First-principles data

nickel oxide, atomically thin sheet, uniaxial strain ε_yy = -1.2%, y in-plane and ⊥ shortest lattice vector
functional: WC
density of states within about 0.2 eV of the Fermi level: 0.711 states/eV per atom
spin polarisation near the Fermi level: -35.10 %
largest spin moment on one atom: 0.821 μB

YMnSi (P4/nmm, #129)
functional: r2SCAN
density of states within about 0.2 eV of the Fermi level: 0.490 states/eV per atom
spin polarisation near the Fermi level: -59.15 %
largest spin moment on one atom: 2.420 μB

cubic perovskite strontium cobaltite (Pm-3m, #221), under biaxial strain of -2.4% in the (001) plane
functional: SCAN
density of states within about 0.2 eV of the Fermi level: 0.611 states/eV per atom
spin polarisation near the Fermi level: -70.47 %
largest spin moment on one atom: 2.135 μB
experiment: unstrained SrCoO3 (cubic perovskite, Pm-3m): ordered moment = 2.1 μB (polycrystal, for Co, electrochemical synthesis)

TaWMoN3 (R3, #146), under biaxial strain of +3% in the (0001) plane
functional: r2SCAN
remark: doubtful: the average over energy may be far from the value at the Fermi level itself, and can even change the other way
density of states within about 0.2 eV of the Fermi level: 0.504 states/eV per atom